First-principles data

compound  space group  system  theory  remark  result
SrTlB2O6  R-3  -  HSE06  -  D(E) averaged from about 0.2 eV below to about 0.2 eV above E_F 0.404 states/eV per atom
Ca2BiSb2  Immm  +2.4% biaxial strain in the (100) plane, other dimensions held  HSE06  -  minimum optical phonon frequency ω_min at the Γ point (imaginary modes negative) 53.49 cm-1
PbLaNaSeTe2  Cmcm  -  PET-OMAD-S (machine-learned potential)  -  V/N 30.1 Å³ per atom
Cs₂SeF₂Cl₄  I4/mmm  +0.75% uniaxial strain along [110]  PET-MAD-S 1.6 (machine-learned potential)  without LO-TO splitting  highest-frequency Γ mode without LO–TO splitting 434 cm-1
PbBi₂HfO₆  R3  -  PBEsol  -  hole effective mass m_h* harmonically averaged over directions 1.018 m_0; G_H 13.04 GPa; Young's modulus (Voigt–Reuss–Hill average) 37.19 GPa; C11 150.2 GPa; C12 131.5 GPa
Sc₂ZrN₂  R3̄m  -  PBEsol  -  polycrystalline Poisson's ratio ν (Hill average) 0.345
BaPt₂As  I4̄2d  at 1.5 GPa  LAK  -  D(E) averaged from about 0.2 eV below to about 0.2 eV above E_F 0.262 states/eV per atom
ZnTeO₄  P2/c  at 12 GPa  HSE06  -  V/N 10.4 Å³ per atom
PtTe2  P-3m1  -0.5% uniaxial strain along [11-20]  LDA  without LO-TO splitting  highest-frequency Γ mode without LO–TO splitting 173 cm-1
MgZn₂CdTe₄  Pm  -  HSE06  -  V/N 31.7 Å³ per atom
PdNi₂Zn  P4/mmm  -  BLYP  -  magnetization M 0.29 μB/atom
Cs₃RbAu₂P₂  Pm  -  r2SCAN  -  E_form -0.58 eV/atom
Be₂F₃I  Cm  -  HSE06+D3  -  calculated minimum vertical band gap 6.109 eV
CaMgSe2  R-3m  -  GLLB-SC  -  average electron effective mass 0.42 m_0
Ge₄F₄I₃Br  Cm  -  rVV10  -  average electron effective mass 0.51 m_0
Cd₅Hg₂S₆Se  Imm2  -  r2SCAN  -  E_form -0.65 eV/atom